Q: What does PW91 give for Al₈C₃Sn₃ (C2/m)?
A: The theoretical band gap is 0.0 eV.

Task: estimate the WC result for a sheet of BiSb₃Se₃Te₃ (remark: doubtful: it includes the strain energy of another functional's geometry).
Answer: formation energy -0.2 eV per atom

Task: estimate the GGA-PBEsol result for GeSi2O6 (C222) (+2% uniaxial strain along [001]).
Answer: lattice constant a 5.106 Å, lattice constant b 8.955 Å, lattice constant c 5.780 Å, density 2.825 g/cm³, mean distance to the nearest neighbour 1.632 Å and shortest distance from O to its first shell of neighbours 1.616 Å

Q: What does MS2 give for cubic perovskite SnPbO₃ (Pm-3m)?
A: The formation energy is -1.4 eV per atom.

Task: estimate the GGA-PBE result for AlGaO₃ (R32).
Answer: shear modulus (Hill average) 111.0 GPa, Young's modulus (Hill average) 284.1 GPa, elastic constant C11 395.5 GPa, elastic constant C12 159.4 GPa and elastic constant C13 112.8 GPa

Task: estimate the GGA-PBEsol result for HfPbO₃ (P4mm) (under uniaxial strain of -0.8% in the [001] direction).
Answer: lattice constant a 4.104 Å, lattice constant c 4.146 Å, density 10.31 g/cm³, mean distance to the nearest neighbour 2.133 Å, shortest distance from O to its first shell of neighbours 1.977 Å and longest distance from O to its first shell of neighbours 2.168 Å

Task: estimate the r²SCAN result for NiAs-type AlP ((0001)-plane biaxial strain: +1%) (remark: without LO-TO splitting).
Answer: highest zone-center phonon frequency 458 cm⁻¹

Q: What does DFT-LDA give for SiC3 (P-4m2) (+4.5% biaxial strain in the (001) plane, other dimensions held)?
A: The energy relative to the unstrained cell is 63.12 meV/atom and the mean in-plane stress, positive in tension is 25.88 GPa.

Q: What does GGA-PBE give for Y₂O₃ (P-3m1) (in the La₂O₃ lattice)?
A: The lowest optical phonon at the zone centre (negative if imaginary) is -92.18 cm⁻¹ and the mean electronic relative permittivity is 4.459.
As measured, unstrained Y2O3 (Ia-3) has an electronic permittivity of 3.64.

Task: estimate the GGA-PBE result for Mg2Cd4ZnHgTe8 (Imm2) (-1% biaxial strain in the (001) plane).
Answer: volume 35 Å³ per atom

Task: estimate the r²SCAN result for HfOS (F-43m) (remark: doubtful: it includes the strain energy of another functional's geometry).
Answer: formation energy -2.1 eV per atom

Q: What does GGA-PBEsol give for AlZnCuMn (P4mm) (P = 8 GPa)?
A: The net magnetic moment is 0.6 μB per atom.

Task: estimate the r²SCAN result for Si₆Ge₅Sn (P3m1).
Answer: formation energy 0.1 eV per atom

Q: What does DFT-LDA give for PtCu3Al6 (Pm) (+2% uniaxial strain along [001])?
A: The density of states within about 0.2 eV of the Fermi level is 0.273 states/eV per atom.

Task: estimate the PBE+D3(BJ) result for wurtzite ZnSe (P6₃mc).
Answer: energy relative to the zinc blende structure 5.55 meV/atom

Task: estimate the PBE0 result for TiHf₂O₆ (P-3m1) (P = 5 GPa).
Answer: theoretical smallest direct gap 4.454 eV

Task: estimate the GLLB-SC result for Ag₅PS₄Cl₂ (Amm2) (+1.6% biaxial (010) strain at constant perpendicular cell length).
Answer: hole mass (harmonic mean over directions) 1.376 m_e

Q: What does DFT-LDA give for Nb₅TaP₆ (Cm)?
A: The volume is 15 Å³ per atom.

Task: estimate the MACE-MPA-0 (machine-learned potential) result for AlB₂P₂Sb (P3m1).
Answer: bulk modulus 89 GPa

Task: estimate the GGA-PBEsol result for ZnN₂H₄Se (P2₁) (in the ZnN₂H₄Te lattice).
Answer: mean distance to the nearest neighbour 1.349 Å and mean distance from the Se site to its 6 nearest neighbours 2.690 Å

Task: estimate the GGA-PBEsol result for Mg₂KRbF₆ (P4/mmm) ((001)-plane biaxial strain: -1.6%).
Answer: strain normal to the (001) plane 1.082 %

Task: estimate the GGA-PBE result for HfMoS4 (Pm).
Answer: density of states within about 0.2 eV of the Fermi level 0.547 states/eV per atom

Q: What does r2SCAN+rVV10 give for Mo2S2SeTe (P3m1)?
A: The lowest optical phonon at the zone centre (negative if imaginary) is 26.14 cm⁻¹.

Q: What does rev-vdW-DF2 give for CdPbSeTe (R3m) (remark: doubtful: it includes the strain energy of another functional's geometry)?
A: The formation energy is -0.2 eV per atom.